crystal; space group; theory; result
Tl2PbMgO6; R3; r2SCAN meta-GGA; "electron density of states mass 0.14 m_e; effective density of conduction states at 300 K 1.3e+18 per cm³; distance to the next conduction band 3.26 eV; hole mass 3.5 m_e; hole density of states mass 7.6 m_e; effective density of valence states at 300 K 5.2e+20 per cm³"
Ca2PaPuO8; Cmmm; r2SCAN meta-GGA; "electron density of states mass 4.9 m_e; effective density of conduction states at 300 K 2.7e+20 per cm³; distance to the next conduction band of its spin 0.05 eV; distance to the conduction bottom of the other spin 0.10 eV; hole mass 1.8 m_e; hole density of states mass 3.6 m_e"
Fr4HBr3; Cmmm; r²SCAN+rVV10; "electron density of states mass 0.85 m_e; effective density of conduction states at 300 K 2e+19 per cm³; distance to the next conduction band 0.36 eV; hole mass 7.9 m_e; hole density of states mass 7.5 m_e; effective density of valence states at 300 K 5.1e+20 per cm³"
C15H7N3S2; P2_1/m; r²SCAN+rVV10; "electron density of states mass 11 m_e; effective density of conduction states at 300 K 8.8e+20 per cm³; distance to the next conduction band 0.00 eV; hole mass 5.0 m_e; hole density of states mass 5.4 m_e; effective density of valence states at 300 K 3.2e+20 per cm³"